low-density non-crystalline InGaZnO<sub>4</sub> (mass density 5.24 g/cm³), O atom (bonded to 1 In, 1 Ga and 1 Zn; 3.19 Å from the defect) at an O vacancy (charge +2; the missing O was bonded to 1 In and 2 Ga; nearest metals Ga at 1.9 Å, Ga at 2.2 Å, In at 2.7 Å, Ga at 3.2 Å and Zn at 3.5 Å) by DFT (r2SCAN) (remark: not checked against measurements; a learned potential made the glass; without the cell's charged background, about 0.2 eV higher per unit of positive charge; with the core hole its sign may differ) → initial-state O 1s core-level shift (CLS) from the mean O binding energy in the defect-free film -0.06 eV, initial-state O 1s core-level binding energy shift relative to the same atom in the defect-free structure 0.06 eV
amorphous InGaZnO_x (In/Ga/Zn molar ratio 3/1/2), O atom (bonded to 3 In and 1 Zn; 3.35 Å from the defect) (the lower in shift of 2 such) at interstitial H (charge -1; as a hydroxyl; nearest metals Zn at 2.4 Å, Zn at 2.4 Å, Zn at 2.5 Å, In at 2.8 Å and In at 2.9 Å) by DFT (r2SCAN) (remark: not checked against measurements; a learned potential made the glass; metals trap two of the electrons, and in HSE06 such forms are almost never as stable as charge +1; without the cell's charged background, about 0.2 eV higher per unit of positive charge; with the core hole its sign may differ) → initial-state O 1s core-level shift (CLS) from the mean O binding energy in the defect-free film -0.76 eV, initial-state O 1s core-level binding energy shift relative to the same atom in the defect-free structure -0.25 eV
amorphous InGaZnO_x (In/Ga/Zn molar ratio 10/1/1), O atom (bonded to 4 In; 3.68 Å from the defect) at interstitial H (charge -1; as a hydroxyl; nearest metals In at 2.6 Å, Ga at 2.7 Å, In at 2.7 Å, In at 2.7 Å and In at 2.8 Å) by DFT (r2SCAN) (remark: not checked against measurements; a learned potential made the glass; it may ionize in a larger cell; metals trap two of the electrons, and in HSE06 such forms are almost never as stable as charge +1; without the cell's charged background, about 0.2 eV higher per unit of positive charge; with the core hole its sign may differ) → initial-state O 1s core-level shift (CLS) from the mean O binding energy in the defect-free film 0.15 eV, initial-state O 1s core-level binding energy shift relative to the same atom in the defect-free structure 0.06 eV